First-principles data

With MACE-MPA-0 (machine-learned potential), we obtain for the Fe-Co-Ni compound Fe3Co2Ni (P4/mmm) (remark: without LO-TO splitting) a highest phonon wavenumber at q = 0 (without LO–TO splitting) of 247 cm⁻¹.
With GGA-PBE, we obtain for InAl2N3 (indium aluminum nitride) (P3m1) (at the lattice parameters of GaAl2N3) (remark: without LO-TO splitting) a highest phonon wavenumber at q = 0 (without LO–TO splitting) of 884 cm⁻¹.